formula	case	method	remark	result
α-cristobalite SiO2 (101) with silanol number αOH = 4.9 nm⁻² (single silanols)	surface O atom (bonded to Si, and to Zn of the adsorbate; 0.3 Å below the adsorbate-free surface's top heavy atom) beside the adsorbed product of the step O-ZnMe* + H → O-Zn(CH2)* + H2 (earlier: ZnMe2 binds at O-H and loses Me as CH4), surface coverage 0.61 nm⁻²	r2SCAN+rVV10	the product may have lower forms	O–Si bond length 1.60 Å; distance from surface O to the bonded Zn atom of the adsorbate 1.82 Å
chlorine diffusion along the CSL heterointerface of Cu(111) and Ru(0001)	13:12 surface cells in registry, relative rotation 16.1°, ruthenium strained by -2.7% and -2.7%	RPBE	the same calculation in r2SCAN missed its lab check; an idealized interface	segregation energy relative to the most stable site in bulk Cu (negative = favourable) -0.42 eV